{"compound": "θ-TaN(0001), with a full layer of NH in the places of the next N", "system": "reaction N-H* + MoO2Cl2 → N-MoOCl2(OH)*, 0.89 nm² periodic slab model", "method": "r2SCAN+rVV10", "d_TS(H–O) of the bond formed in the reaction [Å]": 1.04, "d_TS(Mo–N) of the bond formed in the reaction [Å]": 3.09, "N–H separation at the saddle point for the bond that breaks [Å]": 1.59, "TS imaginary frequency (lower bound) [1/cm]": 122, "ZPE correction to the transition-state energy, relative to the separated reactants [eV]": -0.05}
{"compound": "bare TiN(100) surface", "system": "reaction C4H10O3P* + H2 → BuPO3H2 + H* at a full inhibitor layer of butylphosphonic acid (bound by BuPO3H2 → PC4H10O3* + ½ H2; 5.6 per nm²), 1.78 nm² periodic slab model", "method": "r2SCAN+rVV10", "d_TS(H–O) of the bond formed in the reaction [Å]": 1.01, "transition-state distance of the cleaved H-H bond [Å]": 1.35, "O-Ti interatomic distance at the TS geometry (shorter of two bonds broken in the reaction) [Å]": 2.19, "longer of the two scissile O–Ti bond lengths in the TS geometry [Å]": 2.19, "TS imaginary frequency (lower bound) [1/cm]": 478, "ZPE correction to the transition-state energy, relative to the separated reactants [eV]": 0.14}
{"compound": "amorphous Ta2O5 surface with an OH density of 4.7 nm⁻² and chemisorbed O-MoO2(acac)* formed when MoO2(acac)2 reacts at O-H* and releases Hacac", "system": "reaction MoO2(acac)* + H2 → MoHO(OH)(acac)*, 1.27 nm² periodic slab model", "method": "r2SCAN+rVV10", "remark": "one patch of a glass that a learned potential made; the precursor's own reaction is doubtful; the reference surface relaxed to a lower form; the slab has a lower form", "d_TS(H–O) of the bond formed in the reaction [Å]": 1.18, "d_TS(Mo–H) of the bond formed in the reaction [Å]": 1.96, "transition-state distance of the cleaved H-H bond [Å]": 1.13, "TS imaginary frequency (lower bound) [1/cm]": 1437}
{"compound": "amorphous MoO3 with 4.1 OH per nm² (a model of molybdenum's native oxide), carrying the product of Mo(cht)(CO)3 → Mo(cht)(CO)2* + CO", "system": "reaction Mo(cht)(CO)2* + H2 → MoH(cht)(CO)2* + H* (with that H on an atom that held the fragment), 1.46 nm² periodic slab model", "method": "r2SCAN+rVV10", "remark": "one patch of a glass that a learned potential made; the precursor's own reaction is doubtful; the reference surface relaxed to a lower form; the surface rearranged as it relaxed", "d_TS(H–O) of the bond formed in the reaction [Å]": 1.37, "d_TS(Mo–H) of the bond formed in the reaction [Å]": 1.83, "transition-state distance of the cleaved H-H bond [Å]": 0.94, "TS imaginary frequency (lower bound) [1/cm]": 977}
{"compound": "amorphous WO3 with 4.1 OH per nm² (a model of tungsten's native oxide), carrying the product of O-H* + RuCp2 → O-Ru(C5H5)* + CpH", "system": "reaction Ru(C5H5)* + H2 → RuH(C5H5)* + H* (with that H on an atom that held the fragment), 1.46 nm² cell", "method": "r2SCAN+rVV10", "remark": "one patch of a glass that a learned potential made; the precursor's own reaction is doubtful", "d_TS(H–O) of the bond formed in the reaction [Å]": 1.10, "d_TS(Ru–H) of the bond formed in the reaction [Å]": 1.68, "transition-state distance of the cleaved H-H bond [Å]": 1.29, "TS imaginary frequency (lower bound) [1/cm]": 765}
{"compound": "model Ru native oxide: disordered RuO2 overlayer on Ru(0001), 3.8 OH per nm²", "system": "reaction CoCp2 → C10H9Co* + H* (by C-H scission, and then H2O leaves to the gas, taking the surface's OH with it; CoCp2 = bis(cyclopentadienyl)cobalt), 1.57 nm² periodic slab model", "method": "r2SCAN+rVV10", "remark": "one patch of a glass that a learned potential made", "d_TS(H–O) of the bond formed in the reaction [Å]": 1.19, "C–H separation at the saddle point for the bond that breaks [Å]": 1.44, "TS imaginary frequency (lower bound) [1/cm]": 1044, "ZPE correction to the transition-state energy, relative to the separated reactants [eV]": 0.04}
{"compound": "a-Si3N4 with 4.3 F/nm² and 4.3 NH/nm²", "system": "reaction N-H* + Hf(OtBu)4 → N-Hf(OtBu)3* + tBuOH (Hf(OtBu)4 = tetrakis(tert-butoxo)hafnium), 1.16 nm² periodic slab model", "method": "r2SCAN+rVV10", "remark": "crowded by its periodic images; one patch of a glass that a learned potential made; the slab has a lower form", "d_TS(H–O) of the bond formed in the reaction [Å]": 1.21, "d_TS(Hf–N) of the bond formed in the reaction [Å]": 2.39, "N–H separation at the saddle point for the bond that breaks [Å]": 1.31, "Hf–O separation at the saddle point for the bond that breaks [Å]": 2.14, "TS imaginary frequency (lower bound) [1/cm]": 955, "ZPE correction to the transition-state energy, relative to the separated reactants [eV]": -0.01}
{"compound": "SiOCH model surface of methylated a-SiO2 (2.8 Si-CH3/nm², 1.4 OH/nm²)", "system": "reaction C4H7O2* + H2 → nPrCOOH + H* at a full inhibitor layer of butanoic acid (bound by nPrCOOH + OH* → C4H7O2* + H2O; 0.7 per nm²), 1.45 nm² periodic slab model", "method": "r2SCAN+rVV10", "remark": "one patch of a glass that a learned potential made; the slab may have a lower form", "d_TS(H–O) of the bond formed in the reaction [Å]": 1.16, "d_TS(H–Si) of the bond formed in the reaction [Å]": 1.65, "transition-state distance of the cleaved H-H bond [Å]": 1.05, "O–Si separation at the saddle point for the bond that breaks [Å]": 1.78, "TS imaginary frequency (lower bound) [1/cm]": 574, "ZPE correction to the transition-state energy, relative to the separated reactants [eV]": 0.17}
{"compound": "GaN(0001), with OH on three in four of the top Ga atoms and H2O on the rest", "system": "reaction O-H* + RuO4 → O-RuO3(OH)*, 1.05 nm² cell", "method": "r2SCAN+rVV10", "remark": "other bonds change too; the polar slab has an unscreened field; the slab has a lower form", "d_TS(H–O) of the bond formed in the reaction [Å]": 1.13, "d_TS(Ru–O) of the bond formed in the reaction [Å]": 2.01, "O–H separation at the saddle point for the bond that breaks [Å]": 1.27, "TS imaginary frequency (lower bound) [1/cm]": 235, "ZPE correction to the transition-state energy, relative to the separated reactants [eV]": -0.05}
{"compound": "model native oxide of copper, Cu2O(100) with 5.6 bridging OH per nm², holding the surface product of O-H* + MoOCl4 → O-MoOCl3* + HCl", "system": "reaction MoOCl3* + H2 → MoHCl3(OH)*, 1.43 nm² periodic slab model", "method": "r2SCAN+rVV10", "remark": "the precursor's own reaction is doubtful", "d_TS(H–O) of the bond formed in the reaction [Å]": 1.15, "d_TS(Mo–H) of the bond formed in the reaction [Å]": 1.84, "transition-state distance of the cleaved H-H bond [Å]": 1.19, "TS imaginary frequency (lower bound) [1/cm]": 1311}
{"compound": "clean copper (111) surface", "system": "reaction C4H7O2* + H2O → nPrCOOH + OH* at a full inhibitor layer of butanoic acid (bound by nPrCOOH → C4H7O2* + ½ H2; 6.1 per nm²), 1.48 nm² periodic slab model", "method": "r2SCAN+rVV10", "d_TS(H–O) of the bond formed in the reaction [Å]": 1.17, "O–H separation at the saddle point for the bond that breaks [Å]": 1.21, "O-Cu interatomic distance at the TS geometry (min. of 3 bonds broken in the reaction) [Å]": 2.11, "longest oxygen–copper distance in the transition state among the 3 such bonds broken in the reaction [Å]": 3.32, "TS imaginary frequency (lower bound) [1/cm]": 396, "ZPE correction to the transition-state energy, relative to the separated reactants [eV]": -0.01}
{"compound": "amorphous Al2O3 with 7.2 OH per nm²", "system": "reaction C8H11O3Si* + H2 → C8H12O3Si + H* at a full inhibitor layer of trimethoxy(phenyl)silane (bound by SiPh(OMe)3 + H* → SiC8H11O2* + CH4O; 1.8 per nm²), 1.11 nm² cell", "method": "r2SCAN+rVV10", "remark": "crowded by its periodic images; one patch of a glass that a learned potential made; the slab has a lower form", "d_TS(H–O) of the bond formed in the reaction [Å]": 1.14, "d_TS(H–Al) of the bond formed in the reaction [Å]": 1.76, "transition-state distance of the cleaved H-H bond [Å]": 1.14, "TS imaginary frequency (lower bound) [1/cm]": 968}
{"compound": "W(110) with a (2×1) overlayer of 0.5 ML O in threefold hollow sites", "system": "reaction Ru(EtCp)2 → C14H17Ru* + H* (by C-H scission, with the H going to the surface's O; Ru(EtCp)2 = bis(ethylcyclopentadienyl)ruthenium), 1.13 nm² periodic slab model", "method": "r2SCAN+rVV10", "d_TS(H–O) of the bond formed in the reaction [Å]": 1.87, "C–H separation at the saddle point for the bond that breaks [Å]": 1.70, "TS imaginary frequency (lower bound) [1/cm]": 335}
{"compound": "AlN(0001), with NH2 on three in four of the top Al atoms and NH3 on the rest, carrying the product of N-H* + Ru(acac)2(CO)2 → N-Ru(acac)(CO)2* + Hacac", "system": "reaction Ru(acac)(CO)2* + H2 → RuH(CO)2* + Hacac, 1.00 nm² periodic slab model", "method": "r2SCAN+rVV10", "remark": "the polar slab has an unscreened field; the precursor's own reaction is doubtful", "d_TS(H–O) of the bond formed in the reaction [Å]": 1.51, "d_TS(Ru–H) of the bond formed in the reaction [Å]": 1.70, "transition-state distance of the cleaved H-H bond [Å]": 0.90, "Ru-O interatomic distance at the TS geometry (shorter of two bonds broken in the reaction) [Å]": 3.23, "longer of the two scissile Ru–O bond lengths in the TS geometry [Å]": 3.82, "TS imaginary frequency (lower bound) [1/cm]": 325}
{"compound": "wurtzite CoO(0001) with 5.7 bridging OH per nm² (a model of cobalt's native oxide)", "system": "reaction C2H5O* + H2O → EtOH + OH* at a full inhibitor layer of ethanol (bound by EtOH + OH* → C2H5O* + H2O; 5.7 per nm²), 1.40 nm² cell", "method": "r2SCAN+rVV10", "remark": "the reference surface relaxed to a lower form", "d_TS(H–O) of the bond formed in the reaction [Å]": 1.36, "d_TS(O–Co) of the bond formed in the reaction [Å]": 2.05, "O–H separation at the saddle point for the bond that breaks [Å]": 1.08, "O-Co interatomic distance at the TS geometry (min. of 3 bonds broken in the reaction) [Å]": 1.97, "longest oxygen–cobalt distance in the transition state among the 3 such bonds broken in the reaction [Å]": 2.93, "TS imaginary frequency (lower bound) [1/cm]": 70}